{"formula": "h-boron nitride", "sg": "No. 194", "case": "(Be_{B} + C_{B}) complex, at the measured lattice, charge -1, spin 1/2, about Cs symmetry, nucleus: B with 3 N at 1.44 to 1.45 Å, 2.47 Å from the atom with the most spin", "xc": "r²SCAN on HSE06 geometries", "quadrupole coupling eQVzz/h of ¹¹B [MHz]": 3.45, "net spin on the atom (in its Voronoi cell) [electrons]": 0.041}